Calculated properties

LDA against the same mixture gives CsRbO [F-43m] (compare: mixture) a LDA energy relative to the mixture of competing phases of 39 meV/atom.
LDA against the same mixture predicts that LiScZrO4 [Pmc2_1] (compare: mixture) has a LDA energy relative to the mixture of competing phases of 62 meV/atom.